Simulation summary

* L12 TaIr3 (Pm-3m), (111) surface, 9.1 Å film: optB88-vdW computed energy gap 0.0 eV
* NbZrSr2O6 (No. 83): revTPSS computed energy gap 0.0 eV
* theta-aluminum(III) oxide, (100) slab, 22.9 Å thick layer: PBE+D3(BJ) computed energy gap 4.4 eV; vs lab value: bulk Al2O3 (θ, C2/m): band gap 7.4 eV
* Fe2MgO3, slab model of the (001) surface, ca. 13 Å thick: PBE+D2 computed energy gap 0.0 eV
* BiSi2NbO8 (No. 119), (100) slab, 6.9 Å thick layer: PBE0@PBE computed energy gap 4.5 eV
* Ni2GeSi (Pmm2), (110) surface, 4.5 Å film: PBEsol computed energy gap 0.0 eV
* ordered InP0.5As0.5 (No. 160): PBE+D3(BJ) (remark: doubtful: so small a gap may close between the k-points) computed energy gap 0.1 eV
* marcasite ferrous disulfide: PBE computed energy gap 0.8 eV